Simulation summary

Task: estimate the PBEsol result for the (001) surface of Ca2VN3 (C2/c) (5.7 Å film).
Answer: ionization potential 4.33 eV